Computed values

r²SCAN predicts that Ac2MgSiO6 in Fm-3m has a G of 121 GPa and a modulus of elasticity of 299 GPa.

HSE predicts that Ac2Pd2O7 in Fd-3m has a computed energy band gap of 1.81 eV.

r²SCAN gives tetragonal Al₂Pt₂Ca (105) in I4/mmm, #139 a WF of 3.63 eV.

r²SCAN gives rhombohedral WTiC₂ (10-14) in R-3m, #166 a surface formation energy of 1.49 J m⁻².

r2SCAN+rVV10 predicts that trigonal bismuth diselenide (BiSe₂) in P-3m1, #164 has a ρ of 7.61 g cm⁻³, a decomposition energy (negative if stable) of 185 meV atom⁻¹, an energy of cohesion of 2.83 eV/atom and a density of states at the Fermi level of 0.67 per eV per atom.

r²SCAN predicts that Ti8TaW11N20 in Pm has a G of 260 GPa and a modulus of elasticity of 629 GPa.

r²SCAN predicts that orthorhombic Re₂MgN₄ (100) in Pbcn, #60 has an ionization potential of 2.42 eV.

r2SCAN+rVV10 predicts that a neutral Sn vacancy in K8Sr8Sn8HCl38F in P1 has a ΔM_tot per vacancy of 0.00 Bohr magnetons.

r2SCAN+rVV10 gives 1T-titanium(IV) telluride in P-3m1, #164 a total magnetic moment per atom of 0.00 μ_B/atom.

DD-RSH-CAM with spin-orbit coupling gives hexagonal CuLuO₂ in P6₃/mmc, #194 a computed energy band gap of 4.81 eV.

r2SCANh gives triclinic In₁₉Bi₁₂AgO₄₈ in P-1, #2 a total magnetic moment per atom of 0.00 μ_B/atom.

a fit to the RPA's screening (on r2SCAN's bands) predicts that cubic Ga₃InAs₄ in P-43m, #215 has an inverse screening radius of 1.18 Å⁻¹.

r²SCAN predicts that orthorhombic AlGaMgO₄ in Imma, #74 has a total magnetic moment per atom of 0.00 μ_B/atom.

When Ag0.5In0.5ZnS2 (alloy) is measured, the optical gap is 1.95 eV (solid solution of ZnS and AgInS2). HSE gives tetragonal InZn₂AgS₄ in I-42m, #121 a computed E_g (direct) of 2.18 eV, a computed fundamental gap including spin–orbit effects of 2.17 eV, a ρ of 4.50 g cm⁻³ and a decomposition energy (negative if stable) of 17 meV atom⁻¹.

As measured, Al0.5In0.5N (alloy, wurtzite, P63mc) has an optical gap of 2.56 eV (film, sputtered on sapphire, degenerate n-type 10^20-10^21 cm-3, Burstein-Moss shifted). HSE predicts that monoclinic AlInN₂ in Cm, #8 has a computed E_g (direct) of 2.54 eV and a computed fundamental gap including spin–orbit effects of 2.54 eV.

G₀W₀@r2SCAN predicts that hexagonal RbFrS in P-62m, #189 has a computed difference between the direct and fundamental G0W0 band gaps without excitonic effects of 0.00 eV.